Calculated properties

With r²SCAN+rVV10, we obtain for delafossite PtCoO₂(0001)/rhombohedral MgTiO₃(0001), coincidence cell 3 (remark: this method failed a lab check: work of separation) a work of separation of 1.81 J/m².
Calculations on cubic Lu₂O₃(100) covered by tetragonal BaSe₃(001) with r²SCAN+rVV10 with HSE06 band edges yield a valence offset (film less substrate) of 2.02 eV and a conduction offset (film less substrate) of -1.84 eV.
With r²SCAN+rVV10 with HSE06 band edges, we obtain for sulvanite-type Cu₃VSe₄(100) covered by tetragonal Sr₂TiO₄(001) a valence offset (film less substrate) of -0.882 eV and a conduction offset (film less substrate) of 0.955 eV.
With r2SCAN meta-GGA, we obtain for CsCl-type BeTi a bulk modulus of 130 GPa.
With r²SCAN+rVV10 with HSE06 band edges, we obtain for α-Cr₂O₃(011̄2) covered by cubic ZnS(110) a valence offset (film less substrate) of 0.471 eV and a conduction offset (film less substrate) of -0.670 eV.
With r²SCAN+rVV10, we obtain for orthorhombic CsCuO(010)/rhombohedral CuInO₂(011̄2), coincidence cell 2 a work of separation of 0.937 J/m², a shortest distance across of 2.20 Å and an interface dipole of -3.62 eV.
Calculations on Al₂C₃Nb₅(011̄2) surface in R3̄m, #166 with r2SCAN meta-GGA yield a surface energy of 2.14 J/m².
Calculations on the Y₂Si₂O₇(111) (thortveitite type)/Cu₃Au(111) interface with r²SCAN+rVV10 with HSE06 band edges yield an electron barrier of 2.55 eV.
With r²SCAN+rVV10, we obtain for Fm-3m Ir(110) on Cmcm SrSn(111) a work of separation of 3.32 J/m², a shortest distance across of 2.60 Å and a contact potential of 1.60 eV.
Calculations on cubic InP(100) covered by cubic KZnF₃(100), coincidence cell 2 with r²SCAN+rVV10 with HSE06 band edges yield a valence offset (film less substrate) of -3.31 eV and a conduction offset (film less substrate) of 1.68 eV.
With r²SCAN+rVV10, we obtain for cubic FeCo(110)/rock-salt NiO(100) a shortest distance across of 2.00 Å and an interface dipole of 1.03 eV.
With r²SCAN+rVV10, we obtain for tetragonal InGaP₂(112) [zincblende (110)]/rhombohedral RbDyO₂(101̄1) a work of separation of 0.809 J/m², a shortest distance across of 1.85 Å and an interface dipole of 3.15 eV.
With r²SCAN+rVV10, we obtain for cubic ThN(111)/rhombohedral Sr₂NBr(101̄4) (remark: this method failed a lab check: work of separation) a work of separation of 0.860 J/m².
Calculations on P42/mnm TiO2(110) on R-3m NaHoS2(0001) with r²SCAN+rVV10 with HSE06 band edges (remark: 4f levels left out) yield a valence offset (film less substrate) of -2.67 eV and a conduction offset (film less substrate) of -2.41 eV.
Calculations on trigonal PtSe₂(0001) deposited on orthorhombic Bi₂O₂S(110) with r²SCAN+rVV10 with HSE06 band edges (remark: this method failed a lab check: a barrier's change between two metals on one substrate) yield an electron barrier of 0.807 eV and a hole barrier of 0.530 eV.
Calculations on rock-salt LaBi(100)/tetragonal PdS(100) with r²SCAN+rVV10 (remark: this method failed a lab check: work of separation) yield a work of separation of 2.00 J/m².
With r²SCAN+rVV10, we obtain for fcc Ac(111)/hexagonal Ru(0001), coincidence cell 2 a work of separation of 3.29 J/m², a shortest distance across of 2.71 Å and a contact potential of -2.03 eV.
Calculations on rhombohedral BaTiO₃(112̄0) covered by β-YSF(101̄0) with r²SCAN+rVV10 with HSE06 band edges yield a valence offset (film less substrate) of 1.63 eV and a conduction offset (film less substrate) of 1.50 eV.
Calculations on Pnma Ir2Si(010) on Pca21 ZrO2(110) with r²SCAN+rVV10 (remark: this method failed a lab check: work of separation) yield a work of separation of 2.29 J/m².
Calculations on monoclinic BaBiO₃(111)/orthorhombic NaAlF₄(010) with r²SCAN+rVV10 yield a work of separation of 0.619 J/m², a shortest distance across of 2.23 Å and an interface dipole of 0.712 eV.
Calculations on bcc Nb(100)/rhombohedral CaPdF₆(112̄0), coincidence cell 2 with r²SCAN+rVV10 (remark: this method failed a lab check: work of separation) yield a work of separation of 6.42 J/m².
With r²SCAN+rVV10, we obtain for α-MoB(001)/orthorhombic Sr₃GeO(010) a shortest distance across of 2.08 Å and an interface dipole of 2.13 eV.
With r²SCAN+rVV10, we obtain for cubic ZrRu(100)/pyrochlore Bi₂Ir₂O₇(100) a work of separation of 5.87 J/m², a shortest distance across of 2.01 Å and a contact potential of -0.137 eV.
Calculations on Im-3m Na(110) on Pm-3m YbPd(110) with r²SCAN+rVV10 yield a work of separation of 0.887 J/m², a shortest distance across of 2.89 Å and a contact potential of -0.299 eV.
With HSE06+SOC, we obtain for a GaAs/Zn₀.₉₃₇₅Cd₀.₀₆₂₅Se heterostructure (substrate: GaAs(110)) a hole barrier from the first layer into the second of 0.915 eV, a calculated first layer's gap of 1.30 eV and a calculated second layer's gap of 2.23 eV.
Calculations on fcc Au(100)/orthorhombic Rh₂S₃(100) with r²SCAN+rVV10 yield a shortest distance across of 2.37 Å and an interface dipole of 0.0192 eV.
Calculations on bcc W(100)/cubic MgSe₂(100) with r²SCAN+rVV10 (remark: this method failed a lab check: work of separation) yield a work of separation of 2.90 J/m².
Calculations on the Ta₂O₅(111) (B-type pentoxide type)/CuAu(101) interface with r²SCAN+rVV10 with HSE06 band edges yield an electron barrier of 1.33 eV.
Calculations on hexagonal AgCoO₂(0001)/orthorhombic Ta₃N₅(110) with r²SCAN+rVV10 yield a work of separation of 1.33 J/m², a shortest distance across of 2.05 Å and an interface dipole of 0.381 eV.
With r²SCAN+rVV10, we obtain for tetragonal Zn₃P₂(001)/cubic InP(100) a shortest distance across of 2.17 Å.
With r²SCAN+rVV10, we obtain for Fd-3m Y2Ti2O7(100) on P4/nmm NaMgAs(001) a work of separation of 0.740 J/m², a shortest distance across of 2.11 Å and an interface dipole of 0.933 eV.
Calculations on monoclinic Zn₃Mo₂O₉(001)/tetragonal Dy₂O₂Te(102) with r²SCAN+rVV10 yield a work of separation of 1.28 J/m², a shortest distance across of 1.91 Å and an interface dipole of 0.962 eV.